Simulation summary

Interstitial Ru in HfN in Fm-3m was studied in r2SCAN (remark: not checked against measurements; it pushes an atom of N off its site), where its impurity formation energy of Ru with μ_Ru = E_bulk(Ru) equals 9.14 eV.
Within ωB97M-V//ωB97X-D3(BJ), the gas-phase reaction MoCl5 + B(OH)(OSiH3)2 → Mo(OB(OSiH3)2)Cl4 + HCl (second reactant: a molecular model of boron's hydroxyl; surface modeled: silica) (remark: not checked against measurements) is found to have a ΔH‡ (298 K, doublet path, vs. separated reactants) of 22.9 kJ mol⁻¹.
Within B3LYP-D4/C-PCM, the Ti-N bond-breaking reaction in wet etching of an oxidized titanium nitride surface (modeled as the cluster Ti(OH)₃-NHTi(OH)₃) by aqueous NH₃ (pathway with the entering group first bound to the metal, at 1 M etchant with 3 more explicit waters) (remark: this method missed its lab check; the metal has fewer neighbors than in many solids, so may react far more easily than its film; the metal may hold too few waters; ωB97M-V's barriers on metals are below measured ones; forms with a further bridge, which can be much lower, were left out) is found to have a free energy rise between the two structures that determine the ωB97M-V barrier (25 °C) of 47.5 kJ mol⁻¹.
Within rev-vdW-DF2//r²SCAN+rVV10, the reaction [C2H3O2]* + MoO2(acac)2 → acac* + [C2H3O2]MoO2(acac) (MoO2(acac)2 = bis(acetylacetonato)dioxomolybdenum) at a full inhibitor layer of acetic acid (bound by AcOH + NH2* → C2H3O2* + NH3; 4.3 per nm²) on non-crystalline Si₃N₄ with 4.3 surface NH₂ and 4.3 surface NH per square nanometer (cell footprint 1.16 nm²) (remark: not checked against measurements; a higher saddle may lie on the way; from a constrained structure, not a true saddle; its edge-sharing tetrahedra may be unusually reactive; one patch of a glass that a learned potential made; the slab has a lower form) is found to have an E_TS − E(separated reactants) of 2.15 eV and an activation barrier from the adsorbed state of 3.02 eV.